GFN1-xTB (tight binding) run on GeSi3 [C2] finished: density of states within about 0.4 eV of the Fermi energy = 0.198 states/eV per atom
DFT (r2SCAN) run on HfTa2Si6(0 0 1) [C222, orthorhombic], 13.3 Å film finished: average nearest-neighbor distance = 2.576 Å, separation of the film's two opposite outermost atomic planes = 11.23 Å, shortest interatomic contact = 2.550 Å
DFT (PBEsol) run on InAlN2 [P3m1, trigonal], Zn substituting for Al (site 2 of 2), 1 in 8 finished: a-axis length = 3.321 Å, c = 10.85 Å, mean dopant–neighbour distance over the 4 closest atoms = 2.071 Å, change in cell volume per atom = 0.339 %
r2SCAN+rVV10 run on HfZr2TiSe8 [P2/m], sheet, 2 layers finished: electron affinity χ = 5.4 eV